{"compound": "monoclinic ScAg8Zn4", "space_group": "C2/m, monoclinic", "system": "point defect Vac_Ag^{0} (12-fold site), 26-atom supercell, referenced to the pure elements", "method": "HSE06", "remark": "doubtful: it includes the strain energy of another functional's geometry", "energy of formation [eV]": 0.70}
{"compound": "tetragonal Rb2NbBr4I2", "space_group": "I4/mmm, tetragonal", "system": "point defect Vac_Rb^{0}, 36-atom supercell, referenced to the pure elements", "method": "r2SCAN+SOC", "remark": "doubtful: it includes the strain energy of another functional's geometry", "energy of formation [eV]": 2.91}